{"compound": "orthorhombic CsRb4H5", "space_group": "Immm, no. 71", "method": "r2SCAN+rVV10", "formation energy [eV/atom]": -0.28}
{"compound": "PdPt9Sb2", "space_group": "P4/mmm", "method": "r²SCAN", "nearest neighbours (Pt–Sb) [Å]": 2.74, "nearest neighbours (Pt–Pt) [Å]": 2.80, "nearest neighbours (Pd–Pt) [Å]": 2.81}